## W(110) slab, initially bare, with S surface coverage of 1.2 atoms per square nanometre, reaction H2S(g) → S(surface) + H2(g), in-plane supercell area: 0.85 nm2
r2SCAN+rVV10 results
remark: this method missed its lab check
mean reaction energy between zero coverage and this coverage: -3.28 eV

## initially unpassivated GaAs(110) with chlorine adsorbed to an areal density of 11.8 atoms/nm², reaction 1/2 Cl2(g) → Cl(surface), in-plane supercell area: 1.35 nm2
rev-vdW-DF2//r2SCAN+rVV10 results
remark: r2SCAN+rVV10 missed its lab check on metals; a rebuilt layer, which a real surface needn't reach
average reaction energy from 8.9 per nm² to this coverage: -1.26 eV

## TiO<sub>2</sub>-terminated tetragonal SrTiO<sub>3</sub> (001), bare before modification, with 5.0 O/nm² substituted by 2 F each, reaction O(surface) + 2 HF(g) → 2 F(surface) + H2O(g), in-plane supercell area: 1.21 nm2
r2SCAN+rVV10 results
remark: not checked against measurements; a rebuilt layer, which a real surface needn't reach; the slab may be too thin
mean reaction energy between zero coverage and this coverage: -2.44 eV
average reaction energy from 2.5 per nm² to this coverage: -2.33 eV

## hydroxylated m-ZrO<sub>2</sub>(001) [7.5 bridging OH nm⁻², 5.6 OH nm⁻² → Cl], reaction OH(surface) + 1/2 Cl2(g) → Cl(surface) + 1/2 O2(g) + 1/2 H2(g), in-plane supercell area: 1.07 nm2
rev-vdW-DF2//r2SCAN+rVV10 results
remark: not checked against measurements
mean reaction energy between zero coverage and this coverage: 1.61 eV

## S/Si(100), coverage 0.8 S nm⁻², adsorbed on the clean p(2×2) buckled-dimer reconstruction, reaction 1/2 S2(g) → S(surface), in-plane supercell area: 1.18 nm2
RPBE//r2SCAN+rVV10 results
remark: r2SCAN+rVV10 missed its lab check on metals
mean reaction energy between zero coverage and this coverage: -2.05 eV

## Rh(100) slab, initially bare, with H surface coverage of 3.5 atoms per square nanometre, reaction H(g) → H(surface), in-plane supercell area: 1.15 nm2
r2SCAN+rVV10 results
remark: this method missed its lab check; its electronic state is in doubt
mean reaction energy between zero coverage and this coverage: -2.98 eV

## Ge(111):H (one H per top Ge atom) after 2.4 nm⁻² of the H is displaced by F, reaction H(surface) + 1/2 F2(g) → F(surface) + 1/2 H2(g), in-plane supercell area: 1.25 nm2
r2SCAN+rVV10 results
remark: this method missed its lab check on metals
mean reaction energy between zero coverage and this coverage: -3.21 eV

## initially pristine NbN (100), with 2.6 N per nm² replaced by O, reaction N(surface) + 1/2 O2(g) → O(surface) + 1/2 N2(g), in-plane supercell area: 0.78 nm2
r2SCAN+rVV10 results
remark: not checked against measurements; a rebuilt layer, which a real surface needn't reach
mean reaction energy between zero coverage and this coverage: -1.84 eV

## O-covered 4H-SiC(11-20) (bare starting surface, 3.7 O nm⁻²), reaction H2O(g) → O(surface) + H2(g), in-plane supercell area: 1.07 nm2
RPBE//r2SCAN+rVV10 results
remark: r2SCAN+rVV10 missed its lab check on metals; a lower structure may exist; a rebuilt layer, which a real surface needn't reach
mean reaction energy between zero coverage and this coverage: -1.37 eV

## GaN(10-10), with one NH2 on each top Ga and one H on each top N, after replacing 4.1 NH2 per nm² by F, reaction NH2(surface) + HF(g) → F(surface) + NH3(g), 0.99 nm² cell
rev-vdW-DF2//r2SCAN+rVV10 results
remark: not checked against measurements
mean reaction energy between zero coverage and this coverage: -0.80 eV
average reaction energy from 2.0 per nm² to this coverage: -0.70 eV

## bixbyite Y<sub>2</sub>O<sub>3</sub>(111) with 0.5 O nm⁻² substituted by S, starting from the clean surface, reaction O(surface) + H2S(g) → S(surface) + H2O(g), in-plane supercell area: 1.94 nm2
HSE06//r2SCAN+rVV10 results
remark: not checked against measurements
mean reaction energy between zero coverage and this coverage: -0.41 eV

## hydroxylated α-Al2O3(1-102), with 4.1 terminal OH and 4.1 bridging OH per nm², after adsorbing 6.6 HCl per nm², reaction HCl(g) → HCl(surface, split or whole), in-plane supercell area: 1.22 nm2
rev-vdW-DF2//r2SCAN+rVV10 results
remark: not checked against measurements; a rebuilt layer, which a real surface needn't reach; the starting surface has a lower form
mean reaction energy between zero coverage and this coverage: -1.24 eV
average reaction energy from 4.9 per nm² to this coverage: -0.30 eV

## initially bare Au(111), after adsorbing 13.7 O per nm², reaction 1/2 O2(g) → O(surface), 0.87 nm² cell
rev-vdW-DF2//r2SCAN+rVV10 results
remark: r2SCAN+rVV10 missed its lab check; a rebuilt layer, which a real surface needn't reach
mean reaction energy between zero coverage and this coverage: -0.12 eV
average reaction energy from 10.3 per nm² to this coverage: 0.02 eV

## diamond(100)-(2×1) with each dimer atom capped by one H, plus 1.0 nm⁻² adsorbed HF, reaction HF(g) → HF(surface, split or whole), in-plane supercell area: 1.01 nm2
rev-vdW-DF2//r2SCAN+rVV10 results
remark: r2SCAN+rVV10 missed its lab check on metals; a rebuilt layer, which a real surface needn't reach
mean reaction energy between zero coverage and this coverage: 1.13 eV

## Ru(10-10) slab, initially bare, with Br surface coverage of 2.2 atoms per square nanometre, reaction 1/2 Br2(g) → Br(surface), in-plane supercell area: 0.92 nm2
rev-vdW-DF2//r2SCAN+rVV10 results
remark: r2SCAN+rVV10 missed its lab check; its electronic state is in doubt; r2SCAN+rVV10's magnetism here may be an artefact
mean reaction energy between zero coverage and this coverage: -2.51 eV
average reaction energy from 1.1 per nm² to this coverage: -2.53 eV

## initially bare (110) surface of rutile SnO<sub>2</sub> after exchanging 7.0 oxygen atoms per square nanometer for 2 fluorine atoms apiece, reaction O(surface) + 2 HF(g) → 2 F(surface) + H2O(g), in-plane supercell area: 1.29 nm2
RPA@PBEsol//r2SCAN+rVV10 results
remark: not checked against measurements; a rebuilt layer, which a real surface needn't reach; sensitive to the slab's thickness
mean reaction energy between zero coverage and this coverage: -1.04 eV

## AlN (0001) slab carrying 0.75 F per top Al plus 1.0 adsorbed HF per nm², reaction HF(g) → HF(surface, split or whole), in-plane supercell area: 1.00 nm2
r2SCAN+rVV10 results
remark: not checked against measurements; a rebuilt layer, which a real surface needn't reach; the polar slab has an unscreened field
mean reaction energy between zero coverage and this coverage: -1.78 eV

## clean CoSi<sub>2</sub>(111) (Si-Co-Si trilayer at the surface) after uptake of 8.2 Br/nm², reaction Br(g) → Br(surface), in-plane supercell area: 1.10 nm2
rev-vdW-DF2//r2SCAN+rVV10 results
remark: not checked against measurements
mean reaction energy between zero coverage and this coverage: -2.93 eV

## Nb(110) slab, initially bare, with F surface coverage of 3.3 atoms per square nanometre, reaction 1/2 F2(g) → F(surface), in-plane supercell area: 0.92 nm2
RPBE//r2SCAN+rVV10 results
remark: r2SCAN+rVV10 missed its lab check
mean reaction energy between zero coverage and this coverage: -4.40 eV
average reaction energy from 1.1 per nm² to this coverage: -4.44 eV

## initially bare In0.5Ga0.5As(110), after adsorbing 5.5 Cl per nm², reaction Cl(g) → Cl(surface), 1.46 nm² cell
HSE06//r2SCAN+rVV10 results
remark: r2SCAN+rVV10 missed its lab check on metals; a rebuilt layer, which a real surface needn't reach; the alloy is an ordered stand-in
mean reaction energy between zero coverage and this coverage: -3.03 eV

## β-Si<sub>3</sub>N<sub>4</sub>(10-10) (4.5 NH<sub>2</sub>/nm², 4.5 NH/nm²) after Cl substitution of 1.5 NH<sub>2</sub>/nm², reaction NH2(surface) + HCl(g) → Cl(surface) + NH3(g), in-plane supercell area: 1.32 nm2
r2SCAN+rVV10 results
remark: not checked against measurements
mean reaction energy between zero coverage and this coverage: -0.31 eV
average reaction energy from 0.8 per nm² to this coverage: -0.24 eV

## F-covered α-quartz SiO<sub>2</sub>(0001) (9.7 F nm⁻²) with 1.4 HF nm⁻² adsorbed, reaction HF(g) → HF(surface, split or whole), in-plane supercell area: 1.44 nm2
r2SCAN+rVV10 results
remark: not checked against measurements; a rebuilt layer, which a real surface needn't reach
mean reaction energy between zero coverage and this coverage: -0.56 eV
average reaction energy from 0.7 per nm² to this coverage: -0.61 eV

## initially bare hexagonal La2O3(0001), after adsorbing 1.7 HF per nm², reaction HF(g) → HF(surface, split or whole), 1.20 nm² cell
rev-vdW-DF2//r2SCAN+rVV10 results
remark: not checked against measurements; a rebuilt layer, which a real surface needn't reach
mean reaction energy between zero coverage and this coverage: -1.66 eV
average reaction energy from 0.8 per nm² to this coverage: -1.82 eV

## initially bare (110) surface of rutile GeO<sub>2</sub> after exchanging 5.6 oxygen atoms per square nanometer for 2 bromine atoms apiece, reaction O(surface) + Br2(g) → 2 Br(surface) + 1/2 O2(g), in-plane supercell area: 1.07 nm2
rev-vdW-DF2//r2SCAN+rVV10 results
remark: not checked against measurements; a rebuilt layer, which a real surface needn't reach; sensitive to the slab's thickness
mean reaction energy between zero coverage and this coverage: 0.68 eV

## initially bare α-MoO3(010), after replacing 1.5 O per nm² by S, reaction O(surface) + 1/2 S2(g) → S(surface) + 1/2 O2(g), 1.29 nm² cell
HSE06//r2SCAN+rVV10 results
remark: not checked against measurements; the slab may be too thin
mean reaction energy between zero coverage and this coverage: 1.60 eV

## Ir(100) slab, initially bare, with F surface coverage of 20.4 atoms per square nanometre, reaction F(g) → F(surface), in-plane supercell area: 1.18 nm2
RPBE//r2SCAN+rVV10 results
remark: r2SCAN+rVV10 missed its lab check; a rebuilt layer, which a real surface needn't reach
mean reaction energy between zero coverage and this coverage: -2.90 eV

## restructured C54 TiSi<sub>2</sub>(001) with 3.8 I nm⁻² adsorbed on the initially bare surface, reaction 1/2 I2(g) → I(surface), in-plane supercell area: 1.57 nm2
rev-vdW-DF2//r2SCAN+rVV10 results
remark: not checked against measurements; a rebuilt layer, which a real surface needn't reach; r2SCAN+rVV10's magnetism here may be an artefact
mean reaction energy between zero coverage and this coverage: -1.98 eV
average reaction energy from 0.6 per nm² to this coverage: -1.99 eV

## Pd(111) slab, initially bare, with O surface coverage of 11.4 atoms per square nanometre, reaction H2O(g) → O(surface) + H2(g), in-plane supercell area: 0.79 nm2
RPBE//r2SCAN+rVV10 results
remark: r2SCAN+rVV10 missed its lab check; a rebuilt layer, which a real surface needn't reach; its electronic state is in doubt; r2SCAN+rVV10's magnetism here may be an artefact
mean reaction energy between zero coverage and this coverage: 2.00 eV

## Mo(100) slab, initially bare, with Br surface coverage of 7.6 atoms per square nanometre, reaction 1/2 Br2(g) → Br(surface), in-plane supercell area: 0.79 nm2
r2SCAN+rVV10 results
remark: this method missed its lab check; r2SCAN+rVV10's magnetism here may be an artefact
mean reaction energy between zero coverage and this coverage: -3.04 eV
average reaction energy from 5.1 per nm² to this coverage: -2.62 eV

## Ta(110) slab, initially bare, with Cl surface coverage of 13.0 atoms per square nanometre, reaction 1/2 Cl2(g) → Cl(surface), in-plane supercell area: 0.92 nm2
RPBE//r2SCAN+rVV10 results
remark: r2SCAN+rVV10 missed its lab check
mean reaction energy between zero coverage and this coverage: -1.99 eV
average reaction energy from 9.8 per nm² to this coverage: -0.40 eV

## Ag(111) slab, initially bare, with F surface coverage of 13.9 atoms per square nanometre, reaction 1/2 F2(g) → F(surface), in-plane supercell area: 0.86 nm2
rev-vdW-DF2//r2SCAN+rVV10 results
remark: r2SCAN+rVV10 missed its lab check; a rebuilt layer, which a real surface needn't reach
mean reaction energy between zero coverage and this coverage: -2.21 eV
average reaction energy from 10.4 per nm² to this coverage: -2.03 eV

## initially unpassivated ZrN(100) with oxygen adsorbed to an areal density of 4.8 atoms/nm², reaction H2O(g) → O(surface) + H2(g), in-plane supercell area: 0.84 nm2
rev-vdW-DF2//r2SCAN+rVV10 results
remark: not checked against measurements; a rebuilt layer, which a real surface needn't reach
mean reaction energy between zero coverage and this coverage: -1.49 eV